Calculated properties

- (001)-oriented ScNiSi2 surface in Cmcm, #63, no spin: r²SCAN surface energy γ 1.56 J m⁻²